formula; case; method; remark; emission FWHM at 300 K for electron capture in charge state 0 [eV]
zircon-type ZrSiO4; Mn(Si); HSE06 hybrid DFT; this method missed its lab check on levels; 0.91